Calculated properties

| crystal | symmetry | case | theory | substitution energy [eV] |
|---|---|---|---|---|
| Ba2PdO2F2 | I4/mmm | K substituting for Ba, 1 in 10 | PET-MAD-S 1.6 (machine-learned potential) | 3.81 |